ωB97X-D3(BJ) gives gaseous NbO(NH2)⁻ (quartet, anion of: amidooxoniobium) (remark: a ground state's spin is unsure) a net atomic charge of niobium in the Hirshfeld scheme of -0.09 e, a net atomic charge of oxygen in the Hirshfeld scheme of -0.57 e, a total Hirshfeld charge of the coordinated NH2 group of -0.35 e, a Hirshfeld ρs(Nb) of 2.94, a Hirshfeld ρs(O) of 0.00 and a Hirshfeld-integrated spin density on the amide (NH2) ligand of 0.07.

ωB97X-D3(BJ) gives gaseous Nb(OEt)3⁺ (doublet, cation of: triethoxoniobium) a net atomic charge of niobium in the Hirshfeld scheme of 1.02 e, a Hirshfeld charge on each ethoxo ligand of -0.01 e, a Hirshfeld ρs(Nb) of 0.98 and a Hirshfeld spin population on each ethoxo ligand of 0.01.